{"compound": "tetragonal ZrTa₃Si₄Te₄", "space_group": "I4mm", "system": "+1.2% biaxial strain parallel to (001)", "method": "rVV10", "density of electronic states g(E) within roughly 0.4 eV on either side of the Fermi level [states/eV per atom]": 0.401, "strain energy [meV atom⁻¹]": 3.719, "⟨σ_∥⟩ (tension positive) [GPa]": 2.197}
{"compound": "tetragonal Zr₃ScV₄Ge₄", "space_group": "I4mm", "method": "SOGGA", "density of electronic states g(E) within roughly 0.4 eV on either side of the Fermi level [states/eV per atom]": 0.625}
{"compound": "orthorhombic Hf₃Sc₅In", "space_group": "Imm2", "method": "DFT-r2SCAN", "density of electronic states g(E) within roughly 0.4 eV on either side of the Fermi level [states/eV per atom]": 1.326, "max. Γ phonon freq. (computed cell) [cm-1]": 209.3, "mixing energy relative to Sc₈In and Hf₈In in the I4/mmm structure [meV atom⁻¹]": 54.45}
{"compound": "tetragonal Mg₃Hg₃Zn₂O₈", "space_group": "P4mm", "method": "DFT-PBEsol", "density of electronic states g(E) within roughly 0.4 eV on either side of the Fermi level [states/eV per atom]": 0.077}
{"compound": "trigonal Ta₂WSnSe₈", "space_group": "P3m1", "method": "optB88-vdW", "density of electronic states g(E) within roughly 0.4 eV on either side of the Fermi level [states/eV per atom]": 0.512}
{"compound": "tetragonal Ti₂CoAl₈", "space_group": "P4/mmm", "method": "DFT-r2SCAN", "density of electronic states g(E) within roughly 0.4 eV on either side of the Fermi level [states/eV per atom]": 0.432}
{"compound": "MgMnPt2", "space_group": "Pmmm", "system": "+2.25% uniaxial strain along [110], other dimensions held", "method": "DFT-r2SCAN", "density of electronic states g(E) within roughly 0.4 eV on either side of the Fermi level [states/eV per atom]": 0.282, "max. Γ phonon freq. (computed cell) [cm-1]": 293.5, "maximum atom-resolved spin moment [μ_B]": 4.245, "strain energy [meV atom⁻¹]": 5.448, "uniaxial normal stress (compression negative) [GPa]": 4.961}
{"compound": "monoclinic Ni₅Pd₃Ag₂", "space_group": "C2", "method": "DFT-PBEsol", "remark": "doubtful: it relaxed to a cell whose proportions differ from the given one's by over 8%", "density of electronic states g(E) within roughly 0.4 eV on either side of the Fermi level [states/eV per atom]": 1.421, "spin polarisation of the electronic states near the Fermi level [%]": -55.72, "G_H [GPa]": 65.38, "E_VRH [GPa]": 175.5, "max. Γ phonon freq. (computed cell) [cm-1]": 267.8, "maximum atom-resolved spin moment [μ_B]": 0.731}
{"compound": "RbTaF3", "space_group": "Pm-3m", "method": "MS-PBEl", "remark": "doubtful: a missing or small moment may come from starting with too little spin, or none", "density of electronic states g(E) within roughly 0.4 eV on either side of the Fermi level [states/eV per atom]": 0.974}
{"compound": "Ni2PtB3", "space_group": "C2/m", "method": "OFR2", "density of electronic states g(E) within roughly 0.4 eV on either side of the Fermi level [states/eV per atom]": 0.266}
{"compound": "TaRhAuMn", "space_group": "I-4m2", "method": "DFT-HSE06", "density of electronic states g(E) within roughly 0.4 eV on either side of the Fermi level [states/eV per atom]": 0.282, "G_H [GPa]": 71.80, "E_VRH [GPa]": 190.7, "max. Γ phonon freq. (computed cell) [cm-1]": 221.6, "maximum atom-resolved spin moment [μ_B]": 4.132, "Poisson's ratio (Voigt–Reuss–Hill average)": 0.328}
{"compound": "orthorhombic ZrCu₂Si₂", "space_group": "Fmmm", "method": "r²SCAN+SOC", "density of electronic states g(E) within roughly 0.4 eV on either side of the Fermi level [states/eV per atom]": 0.234}